According to HSE06 on r²SCAN+rVV10 geometries, a free-standing (101) film of 6 cation layers cut from polar orthorhombic (Pca21) HfO2 (polar axis c, 1×2 cell, with 1 × (O²⁻ added on the positive face and O²⁻ taken off on the negative face) per 73 Å² cell) (remark: not checked against measurements; the bare film is only metastable) has an energy change from the bare film (per pair of charges put on the faces, negative if favorable) of -1.837 eV and a change in ionisation energy from the bare film (from the bulk band edge, mean of both faces) of 0.15 eV.
According to r²SCAN+rVV10, a free-standing (101) slab of polar orthorhombic (Pca21) Hf0.5Zr0.5O2 with 8 cation layers (c-axis polarization, alternating hafnium and zirconium planes, uptake of 4 H2O per face, negative face gaining 1 H⁺ from the positive face, both per 37 Å² cell) (remark: not checked against measurements; the bare film is only metastable) has an energy change from the bare film (per cell, taking up H2O, negative if favorable) of -12.449 eV.
According to one-shot HSE06 on r²SCAN+rVV10 orbitals and geometries, a free-standing (010) slab of polar orthorhombic (Pca21) ZrO2 with 4 cation layers (polar axis ∥ c, double-sided H2O adsorption at 2 per 27 Å² per face) (remark: the same calculation in r2SCAN+rVV10 missed its lab check; the bare film is only metastable; it may have no barrier to the lower form; only metastable) has an energy change from the bare film (per H2O taken up, negative if favorable) of -1.493 eV.